Within r²SCAN, Hf3NbO8 in P2/m is found to have a Nb-site bond length averaged over the 6 nearest neighbours of 2.070 angstrom.
Within GGA-PBE, ordered Zn0.5Cd0.5Se0.25Te0.75 in R3m ((0001) plane strained biaxially by -1.2%) is found to have a strain component in the direction normal to (0001) of 0.795 %.
ordered In0.25Ga0.75As0.5Sb0.5 in Pm was studied in PET-OMat-S (machine-learned potential), where its average volume per atom equals 28.6 Å3/atom.
A sheet of WMoTe4 (+0.5% biaxial strain in its plane) was studied in GGA-PBEsol, where its elastic strain energy equals 0.445 meV atom⁻¹ and its average in-plane stress (tensile positive) equals 0.555 N/m.
A sheet of InSe was studied in optB88-vdW (remark: without LO-TO splitting), where its maximum zone-center phonon frequency (no LO-TO splitting) equals 219 1/cm.
CrMn2Te3 in C2/m was studied in WC, where its magnetic moment equals 0.69 μB per atom.
Within r²SCAN, CrMnSbO6 in P4_2nm is found to have a maximum local spin moment of 2.830 μ_B.
Ga6PNAs3Sb in Cm ((010) biaxial strain, ε∥ = +1%, ε⊥ = 0) was studied in GGA-PBE, where its avg. NN distance rNN equals 2.340 angstrom, its shortest As–X distance (X in the first shell) equals 2.434 angstrom and its longest As bond length in the first coordination shell equals 2.498 angstrom.